Simulation summary

formula & symmetry & case & theory & result & expt. \\
\hline
rhombohedral Al$_{2}$O$_{3}$(21$\bar{3}$4) & R$\bar{3}$ & - & DFT-r2SCAN & specific surface energy 1.66 J/m^2 & Al2O3 (phase not stated): mean surface energy 0.905 J/m² (polycrystal) \\
MnPd3Cu4 & R-3m & - & DFT-r2SCAN & formation enthalpy -0.17 eV atom⁻¹ & - \\
orthorhombic CdSb$_{2}$O$_{5}$ & Pbca & - & DFT-r2SCAN & magnetization M 0.00 μ_B/atom & - \\
cubic InPdTi$_{6}$ & Pm$\bar{3}$ & - & DFT-r2SCAN & crystal density 6.20 g cm⁻³; E$_{compound}$ − E$_{competing}$ phases 26 meV atom⁻¹; cohesive energy per atom 4.56 eV atom⁻¹; electronic DOS g(E$_{F}$) 1.05 per eV per atom & - \\
tetragonal BiIn$_{2}$As & I$\bar{4}$2d & - & the RPA on a second structure type (on r2SCAN's orbitals) & relative energy of the α-NaFeO$_{2}$ structure type in the random-phase approximation 94 meV atom⁻¹; absolute value of the energy difference ΔE with respect to the α-NaFeO$_{2}$ structure type in the random-phase approximation 94 meV atom⁻¹ & - \\
half-Heusler LiMgP & F-43m & - & AFQMC on cohesion (with the RPA's size correction) & AFQMC atomization energy per atom 3.15 eV atom⁻¹; proportion of the cohesion energy arising from correlation effects 38.1 % & - \\
tetragonal MoZr$_{4}$C$_{4}$ & I4/m & - & DFT-r2SCAN & crystal density 6.85 g cm⁻³; E$_{compound}$ − E$_{competing}$ phases 126 meV atom⁻¹; cohesive energy per atom 7.30 eV atom⁻¹; electronic DOS g(E$_{F}$) 0.40 per eV per atom & - \\
Cd2SnO4 & Pbam & (111) surface & r2SCAN+rVV10 & specific surface energy 1.32 J/m^2 & - \\
orthorhombic V$_{3}$Si$_{2}$O$_{8}$ & Cmce & - & DFT-HSE06 & cell volume per atom 10.1 Å3/atom & - \\
Tl4TeSe3 & C2/c & - & r2SCAN+rVV10 & cell volume per atom 30.8 Å3/atom & - \\
trigonal SnTi$_{2}$O$_{6}$ & P$\bar{3}$1m & - & DFT-HSE06 & computed electronic band gap 3.47 eV & - \\
trigonal Zn$_{2}$GdBaGe$_{2}$ & P$\bar{3}$m1 & - & DFT-r2SCAN & bulk modulus K 62 GPa & - \\